Calculated properties

- NiHgF₃ (space group Pm3̄m, #221), in the ferromagnetic phase: DFT-LDA density of electronic states g(E) within roughly 0.4 eV on either side of the Fermi level 0.701 states/eV per atom, spin polarisation in the vicinity of the Fermi level -33.76 %, maximum spin magnetic moment on a single atom 1.581 μB
- Co₃NiSi₈ (space group Pm3̄m, #221): LAK density of electronic states g(E) within roughly 0.4 eV on either side of the Fermi level 0.279 states/eV per atom